First-principles data

compound; system; functional; remark; initial-state contribution to the defect-induced Ti 2p binding-energy shift of an atom 1.8 Å from the defect's center [eV]; initial-state Hf 4f BE shift due to the defect for the atom with the lower of 2 distinct values 2.2 Å from its center [eV]; defect-induced Hf 4f XPS binding energy shift in the initial-state approximation for the one atom of the higher-valued of 2 types located 2.2 Å from the center of the defect [eV]; initial-state contribution to the defect-induced Hf 4f binding-energy shift of an atom 2.6 Å from the defect's center [eV]; initial-state O 1s BE shift due to the defect for the atom with the lower of 2 distinct values 2.7 Å from its center [eV]; defect-induced O 1s XPS binding energy shift in the initial-state approximation for the one atom of the higher-valued of 2 types located 2.7 Å from the center of the defect [eV]
(010)-oriented monoclinic HfO2 between two (001)-oriented TiN electrodes with O added at an areal density of 3.7 nm⁻²; "N on O's site (2.1 Å into the monoclinic HfO2(010) from the electrode's outer plane; nearest its centre are N at 0.0 Å, Ti at 1.8 Å and Hf at 2.2 Å) in a stack"; PBEsol on r²SCAN geometries; "atoms' shifts narrowly missed their lab check; one small model of the interface"; -0.37; -0.17; -0.05; 0.07; -0.08; -0.01